Computed values

compound  system  theory  remark  C_Q(¹¹⁵In) [MHz]  electric field gradient asymmetry parameter
amorphous form of InGaZnO4  In atom (bonded to 5 O; 3.88 Å from the defect) at an O vacancy (charge +2; the missing O was bonded to 2 Ga and 1 Zn; nearest metals Zn at 1.8 Å, Ga at 2.2 Å, Ga at 2.3 Å, Zn at 2.9 Å and Zn at 3.4 Å)  r²SCAN  such values missed their lab check, which had only other elements; a learned potential made the glass  -153  0.85